Mg7ZnSn4 (P-43m)
functional: SevenNet-0 (machine-learned potential)
Hill shear modulus: 12.29 GPa
VRH Young's modulus: 33.00 GPa
C11: 49.12 GPa
C12: 28.01 GPa
C44: 13.60 GPa
Poisson's ratio (Voigt–Reuss–Hill average): 0.343

HfZrTiS6 (P3m1)
functional: DFT (LDA)
remark: doubtful: the gap is so narrow that the bands may be inverted
mh* (harmonic average over directions): 0.748 m_0

Mg2ZnBN3 (P63/mmc)
functional: GAM
lowest zone-centre optic mode frequency (negative when imaginary): 103.9 cm⁻¹

KLiMgS2 (I-4m2)
functional: LAK
calculated lowest direct bandgap: 4.396 eV

KRhTeSe (R3m)
functional: DFT-HSE06
ρ_calc: 5.696 g/cm3
mean nearest-neighbour (NN) spacing: 2.745 Å
average distance between Se and its 3 nearest neighbours: 2.584 Å
average distance between Te and its 3 nearest neighbours: 2.628 Å

ZnMgO2 (Pmmn)
functional: DFT (LDA)
atomic volume: 9.2 Å³/atom

LuSc3N4 (P-6m2)
functional: DFT-r2SCAN
mh* (harmonic average over directions): 0.356 m_0

ZrGeO4 (zirconium germanate) (Cmmm), -1.5% uniaxial strain along [100]
functional: DFT-PBEsol
calculated lowest direct bandgap: 1.423 eV